Computed values

Crystal, Space group, System, Method, Result
Sc4Sr3O9, "R3, no. 146", He interstitial, r2SCAN meta-GGA, single-atom helium binding energy in the host -0.63 eV; lattice volume expansion due to a single helium interstitial 3.0 Å^3; total magnetic moment of the cell with one extra He atom relative to the pristine cell 0.00 Bohr magnetons
InMgSi2Te6, "R3, no. 146", -, r²SCAN+rVV10, bulk modulus B0 25 GPa